DFT results

r²SCAN+U gives Ge1 O4 V1 (100) in I4_1md (O-terminated, with GeVO2 beneath) an out-of-plane displacement of outer oxygen atoms (positive away from the slab centre) of 0.01 Å.